Simulation summary

| Compound | Symmetry | System | Functional | Remark | Result | experiment |
|---|---|---|---|---|---|---|
| CaCdC2O6 | R-3 | on the lattice of CaMgC2O6 | HSE06@PBE | - | calculated smallest direct gap 7.051 eV | - |
| AlGaN2 | No. 166 | - | GGA-PBEsol | - | volume 8.8 Å³ per atom | - |
| ZrO2 | P42/nmc | +2% biaxial strain in the (001) plane | rigid-ion Morse (force field) | doubtful | energy relative to the unstrained cell 19.65 meV/atom; mean in-plane stress, positive in tension 13.80 GPa | - |
| wurtzite boron nitride | - | - | GGA-PBEsol | - | lattice constant a 2.542 Å; lattice constant c 4.205 Å; density 3.502 g/cm³; mean distance to the nearest neighbour 1.560 Å; mean distance from B to its 4 nearest neighbours 1.563 Å | a = 2.55, c = 4.213 Å (w-BN, 298 K, X-ray structural analysis), density = 3.48 g/cm³ (wurtzite, 300 K) |
| NaAsCO | R3m | - | r²SCAN | - | hole mass (harmonic mean over directions) 1.464 m_e | - |
| HfNbC2 | No. 166 | - | GGA-PBEsol | without LO-TO splitting | top optical phonon 698 cm⁻¹ | - |
| MgZnF4 | No. 109 | - | PET-OMAD-S (machine-learned potential) | - | highest zone-centre vibration of the computed cell 505.6 cm⁻¹; energy of mixing from MgF2 and ZnF2 in the P42/mnm structure 2.413 meV/atom | - |
| TiTaRu2 | No. 123 | - | GGA-PBEsol | without LO-TO splitting | top optical phonon 275 cm⁻¹ | - |
| TiTaCN | No. 123 | - | r²SCAN | without LO-TO splitting | top optical phonon 615 cm⁻¹ | - |
| AlBAs2 | No. 115 | +1% equibiaxial strain in (001) | PBEsol+SOC | - | mean electron mass 0.47 electron masses | - |
| HfTaN2 | P-6m2 | - | GGA-PBE | - | density of states within about 0.2 eV of the Fermi level 0.323 states/eV per atom; mean Fermi velocity 4.929 10⁵ m/s | - |
| PbTiS3 | No. 99 | - | GGA-PBEsol | - | volume 22.9 Å³ per atom | - |
| CsCl-type RuSi | Pm-3m | - | WC | - | density of states within about 0.4 eV of the Fermi level 0.149 states/eV per atom | - |
| ScInAl2N4 | P4mm | - | PBE0 | doubtful: the step to a band edge, which was taken from another method's bands, may not hold here | calculated band gap 2.44 eV | - |
| AlBP2 | No. 156 | -0.5% equibiaxial strain in (11-20) | HSE06@PBE | - | calculated band gap 1.03 eV | - |
| VCoSn | F-43m | on the lattice of NbCoSn | LDA | - | net moment 0.00 μB per atom | - |